DFT results

[PBE] SnGeO₄ (I4₁/a), (0 0 1) surface plane, 8.0 Å slab: ionization potential = 7.7 eV
[r²SCAN+rVV10] B2 RuAl, arsenic substitutional on aluminum (As_Al), substituted fraction x = 1/16: near-Fermi-level density of states (DOS, window half-width ≈ 0.4 eV) = 0.643 states/eV per atom